{"formula": "tetragonal Co3Pt12Cu", "sg": "P4/mmm", "xc": "r2SCAN", "mean atomic volume [Å³ per atom]": 14.5}
{"formula": "tetragonal Ti4Mn3Co", "sg": "P4/mmm", "xc": "r2SCAN", "unscreened Drude plasma frequency ħω_p [eV]": 3.70, "smallest eigenvalue of the unscreened plasma frequency tensor [eV]": 2.77, "lowest plasmon energy [eV]": 10.15, "solar absorptivity of the opaque material [%]": 43, "daylight transmittance of a 10 nm film [%]": 18, "bandwidth of hyperbolic dispersion [eV]": 0.00}
{"formula": "tetragonal La2Ir2AsPO2", "sg": "P4mm", "xc": "r2SCAN", "number of electrons in occupied 4s states per As atom": 1.6, "centre of gravity of the occupied As 4s states with respect to the Fermi energy [eV]": -12.53, "number of electrons in occupied 4p states per As atom": 3.5, "centre of gravity of the occupied As 4p states with respect to the Fermi energy [eV]": -4.91, "number of electrons in occupied 3p states per P atom": 3.4, "centre of gravity of the occupied P 3p states with respect to the Fermi energy [eV]": -5.30}
{"formula": "tetragonal TiIr2Pt", "sg": "P4/mmm", "xc": "r2SCAN", "(ρλ)_max (worst transport axis) [×10⁻¹⁶ Ω m²]": 14.4}
{"formula": "cubic YHg", "sg": "Pm-3m", "xc": "r2SCAN", "closest Y–Hg contact distance [angstrom]": 3.21}
{"formula": "YSc3P4", "sg": "Cmmm", "xc": "r2SCAN", "mean interband ε″ (800–2500 nm)": 7.5}
{"formula": "monoclinic Li6Zr2O7", "sg": "C2/c", "xc": "r2SCAN", "me* [m₀]": 1.00}
{"formula": "cubic Ba3Rh4Ge4", "sg": "I-43m", "xc": "r2SCAN", "DOS(EF) [per eV per atom]": 0.47}
{"formula": "tetragonal Nb4CoGe", "sg": "P4/mcc", "xc": "r2SCAN", "zz component of the Nb electric-field-gradient tensor in its principal axis system [×10²¹ V/m²]": 4.24, "niobium electric field gradient (EFG) asymmetry parameter": 0.47, "magnitude of the Nb quadrupole coupling constant [MHz]": 32.8, "frequency of the uppermost Nb NQR line [MHz]": 5.37, "zz component of the Co electric-field-gradient tensor in its principal axis system [×10²¹ V/m²]": 4.58, "cobalt electric field gradient (EFG) asymmetry parameter": 0.00}
{"formula": "orthorhombic NdAu2In4", "sg": "Pnma", "xc": "r2SCAN", "Nd 5d PDOS at EF (states/eV/Nd atom)": 0.59, "Au 5d PDOS at EF (states/eV/Au atom)": 0.058, "In 5s PDOS at EF (states/eV/In atom)": 0.061, "In 5p PDOS at EF (states/eV/In atom)": 0.20}
{"formula": "tetragonal NiRh2ZnC", "sg": "P4/mmm", "xc": "r2SCAN", "formation enthalpy [eV per atom]": -0.12}
{"formula": "orthorhombic AsTe3", "sg": "Cmmm", "xc": "r2SCAN+rVV10", "mean atomic volume [Å³ per atom]": 28.5}
{"formula": "tetragonal Ir3Zn5", "sg": "I4/mmm", "case": "193Ir Mössbauer spectrum", "xc": "r2SCAN", "average isomer shift relative to Ir metal [mm/s]": -1.02}
{"formula": "orthorhombic Sr2GaRhO5", "sg": "Cmc21", "xc": "r2SCAN", "closest Ga–O contact distance [angstrom]": 1.82, "closest Rh–O contact distance [angstrom]": 2.05, "closest Sr–O contact distance [angstrom]": 2.39}
{"formula": "monoclinic Sc6Ge2SiS3", "sg": "C2/m", "xc": "r2SCAN", "remark": "metallic, and in good metals electrons carry most of the heat", "K/μ": 1.69, "longitudinal elastic wave velocity (vl) [km/s]": 6.31, "speed of sound (transverse waves) [km/s]": 3.62, "average acoustic velocity [km/s]": 4.02, "Debye temperature TD [K]": 446, "minimum phonon thermal conductivity [W/m-K]": 1.0}
{"formula": "monoclinic Cs2CeAs2O6", "sg": "C2/m", "xc": "r2SCAN+rVV10", "number of electrons in occupied 4s states per As atom": 1.2, "centre of gravity of the occupied As 4s states with respect to the top of the valence band [eV]": -7.08, "number of electrons in occupied 4p states per As atom": 1.8, "centre of gravity of the occupied As 4p states with respect to the top of the valence band [eV]": -3.67, "number of electrons in occupied 2p states per O atom": 4.9, "centre of gravity of the occupied O 2p states with respect to the top of the valence band [eV]": -2.65}